Calculated properties

When the (100) surface of Rh$_{2}$Si (space group Pnma) (d$_{slab}$ = 10.7 Å) is calculated with mTASK, the near-Fermi-level density of states (DOS, window half-width ≈ 0.2 eV) is 0.669 states/eV per atom. When Bi$_{2}$AcLi$_{2}$Rb (space group P$\bar{3}$m1) is calculated with DFT (PBEsol), the electron band mass is 0.51 m₀.